When SnCuAgTe3 (P2_1/m, #11) is calculated with r2SCAN+rVV10, the modulus of elasticity in shear is 12 GPa and the elastic modulus is 33 GPa.
When MgTi2O10P2 (P2_1/c, #14) is calculated with r2SCAN+U, the modulus of elasticity in shear is 63 GPa and the elastic modulus is 159 GPa.
We ran r2SCAN+rVV10 on In2CdSe2S2 (F-43m, #216) and found that its modulus of elasticity in shear is 21 GPa and its elastic modulus is 57 GPa.
When SnPd2Sr2 (Fdd2, #43) is calculated with r²SCAN, the modulus of elasticity in shear is 23 GPa and the elastic modulus is 59 GPa.
When Ta4Bi5NaO18 (Cm, #8) is calculated with r²SCAN, the modulus of elasticity in shear is 62 GPa and the elastic modulus is 146 GPa.
We ran r2SCAN+rVV10 on ZnHf4N2 (Cmcm, #63) and found that its modulus of elasticity in shear is 123 GPa and its elastic modulus is 305 GPa.
When α-VTeO4 is calculated with r2SCAN+U+rVV10, the modulus of elasticity in shear is 33 GPa and the elastic modulus is 80 GPa.
We ran r²SCAN on HoRu2SiC (Cmcm) and found that its modulus of elasticity in shear is 84 GPa and its elastic modulus is 220 GPa.
When SnMgP2 (I-42d, #122) is calculated with r2SCAN+rVV10, the modulus of elasticity in shear is 29 GPa and the elastic modulus is 75 GPa.
When NiAs-type platinum monobismuthide is calculated with r²SCAN, the modulus of elasticity in shear is 32 GPa and the elastic modulus is 88 GPa.
When cubic perovskite MoBaO3 is calculated with GGA-PBEsol, the modulus of elasticity in shear is 98 GPa and the elastic modulus is 253 GPa. As measured, it has a shear modulus of 94 GPa (cubic perovskite).
We ran r²SCAN on ordered Hf0.75Zr2.25O (R32, #155) and found that its modulus of elasticity in shear is 71 GPa and its elastic modulus is 182 GPa.